{"formula": "LiO2", "sg": "Cmc21", "xc": "r²SCAN", "remark": "the magnetic order is undecided", "highest magnetic moment on any atom [μB]": 0.34, "μ_0M_s [T]": 0.44, "magnitude of the spin polarization at the Fermi level [%]": 100, "energetic preference for ferromagnetism over the lowest-lying alternative ordering [meV per magnetic atom]": 3}
{"formula": "tetragonal CuN4Sc6", "sg": "I4/mmm, tetragonal", "xc": "r²SCAN", "remark": "the magnetic order is undecided", "highest magnetic moment on any atom [μB]": 0.09, "μ_0M_s [T]": 0.07, "magnitude of the spin polarization at the Fermi level [%]": 6}
{"formula": "trigonal Fe4O7Sr", "sg": "P312, trigonal", "xc": "r²SCAN", "highest magnetic moment on any atom [μB]": 3.86, "μ_0M_s [T]": 0.00, "energetic preference for ferromagnetism over the lowest-lying alternative ordering [meV per magnetic atom]": -415}
{"formula": "orthorhombic Fe3Pd5", "sg": "Cmmm, orthorhombic", "xc": "r²SCAN", "highest magnetic moment on any atom [μB]": 3.44, "μ_0M_s [T]": 1.20, "magnitude of the spin polarization at the Fermi level [%]": 56, "energetic preference for ferromagnetism over the lowest-lying alternative ordering [meV per magnetic atom]": 24}
{"formula": "GeMoO4", "sg": "Cmmm", "xc": "r²SCAN+U", "highest magnetic moment on any atom [μB]": 1.06, "μ_0M_s [T]": 0.00, "energetic preference for ferromagnetism over the lowest-lying alternative ordering [meV per magnetic atom]": -159}
{"formula": "monoclinic O3Ti2", "sg": "C2/m, monoclinic", "xc": "r²SCAN", "highest magnetic moment on any atom [μB]": 0.34, "μ_0M_s [T]": 0.00, "magnitude of the spin polarization at the Fermi level [%]": 0.00, "energetic preference for ferromagnetism over the lowest-lying alternative ordering [meV per magnetic atom]": -5.9}
{"formula": "cubic CdMn7O12", "sg": "Im-3, cubic", "xc": "r²SCAN+U", "highest magnetic moment on any atom [μB]": 3.44, "μ_0M_s [T]": 1.56, "magnitude of the spin polarization at the Fermi level [%]": 100, "energetic preference for ferromagnetism over the lowest-lying alternative ordering [meV per magnetic atom]": 24}
{"formula": "trigonal Br2NiPtS2", "sg": "P-3m1, trigonal", "xc": "r²SCAN+rVV10", "remark": "the magnetic order is undecided", "highest magnetic moment on any atom [μB]": 1.52, "μ_0M_s [T]": 0.18, "energetic preference for ferromagnetism over the lowest-lying alternative ordering [meV per magnetic atom]": 0.0}